Calculated properties

Calculations on C₁₀H₆N₄O₄ in Fmmm, orthorhombic with HSE06+D3(BJ) yield a calculated minimum direct energy gap of 2.997 eV and a hole eff. mass (directional harmonic avg.) of 1.743 m_0.
Calculations on K₆AsBi in P6̄m2, hexagonal with WC yield an elastic constant C44 of 4.86 GPa, a VRH Poisson's ratio of 0.295, an isotropic aggregate V_P of 2.922 km/s, an aggregate shear-wave velocity V_S of 1.576 km/s and an elastic-constant Debye temperature T_D of 152.8 K.
Calculations on Ag₃BrI₂ in Imm2, orthorhombic with GGA-PBEsol yield a hole eff. mass (directional harmonic avg.) of 0.401 m_0, a G_H of 5.66 GPa, a polycrystalline Young's modulus (Hill) of 16.10 GPa, a VRH Poisson's ratio of 0.423 and an isotropic aggregate V_P of 2.724 km/s.
With PBEsol+SOC, we obtain for BaCu3O4 in Cmmm (remark: doubtful) a magnetization M of 0.07 Bohr magnetons per atom.
With HSE, we obtain for Al7P2As3Bi2 in R3m a calculated minimum direct energy gap of 0.402 eV.
Calculations on FePdNi in Cmcm with PET-OMat-S (machine-learned potential) yield a bulk modulus B of 65 GPa.
Calculations on MoPtB₂ in Pnma, orthorhombic with SevenNet-l3i5 (machine-learned potential) yield a bulk modulus B of 217 GPa.
Calculations on InAu₂Sb in P4/mmm, tetragonal with r²SCAN yield an a of 4.011 Å, a c-axis length of 5.723 Å, a D_calc of 11.37 g/cc, a mean nearest-neighbour (NN) spacing of 2.836 Å, a min. Au–1NN distance of 2.836 Å and a maximum distance from Au to its first-shell neighbors of 2.861 Å.
With r²SCAN+rVV10, we obtain for Pd₂NiIn₄ in R3̄m, rhombohedral a DOS near E_F (about ±0.2 eV) of 0.462 states/eV per atom.
Calculations on Cs₂RbTl₃I₆ in C2/m, monoclinic (-2.4% equibiaxial strain in (001)) with PET-OMat-S (machine-learned potential) yield an energy difference ΔE with respect to the unstrained lattice of 2.264 meV atom⁻¹ and a mean in-plane stress σ_∥ (positive = tensile) of -0.295 GPa.
Calculations on Ta₄RhAl in I422, tetragonal with r²SCAN yield a lowest ω_opt(Γ) (< 0 if imaginary) of 69.51 cm⁻¹.
Calculations on C₁₈H₄Cl₄As₄S₄ in P1̄, triclinic (at 0.5 GPa) with PBEsol+D3(BJ) yield a calculated minimum direct energy gap of 0.887 eV.